Compound	Case	Theory	Pd-O(carboxy) bond length [Å]
Pd(C3H2O4)2²⁻ (aq)	square planar, singlet, ligand bound by 4 carboxyl O; ligand, in any protonation state: malonate	B3LYP-D4/C-PCM with no outer waters	2.021